Calculated properties

Crystal  Symmetry  Case  Functional  Remark  Result
HfGe4SiN8  R3m  -  PBEsol  without LO-TO splitting  highest optical phonon frequency at Γ 868 cm⁻¹
Al3GaSb2Bi2  Fmm2  -3% uniaxial strain along [010], other dimensions held  HSE06  -  average nearest-neighbor distance 2.664 Å; shortest Al–X distance (X in the first shell) 2.648 Å; maximum distance from Al to its first-shell neighbors 2.716 Å